Calculated properties

Formula & Symmetry & Case & Theory & Remark & Substitution energy [eV] \\
\hline
ScRh2CoB & P4/mmm & Ni_Rh defect, 1/12 substitution & DFT-LDA & doubtful: it includes the strain energy of another functional's geometry & 0.3 \\
rhombohedral AuCuRh$_{2}$Sc$_{4}$ & No. 166 & point defect Co$_{Cu}$, 1 in 4 & PET-OMat-S (machine-learned potential) & - & -0.1 \\